Q: What does r2SCAN give for Y2Pt3AuSi4 in P-4m2, No. 115?
A: The electrons per atom (filled shells, Y 4d) is 2.2, the band centre from the Fermi level (filled shells, Y 4d) is -2.84 eV, the electrons per atom (filled shells, Pt 5d) is 9.0, the band centre from the Fermi level (filled shells, Pt 5d) is -4.60 eV, the electrons per atom (filled shells, Au 5d) is 9.5 and the band centre from the Fermi level (filled shells, Au 5d) is -5.83 eV.

Task: estimate the r2SCAN result for RbAlBP2O8(OH) in P21/c, No. 14.
Answer: electrons per atom (filled shells, Rb 4p) 6.0, band centre from the valence band top (filled shells, Rb 4p) -8.30 eV, electrons per atom (filled shells, Al 3p) 0.8, band centre from the valence band top (filled shells, Al 3p) -5.23 eV, electrons per atom (filled shells, H 1s) 0.3 and band centre from the valence band top (filled shells, H 1s) -6.93 eV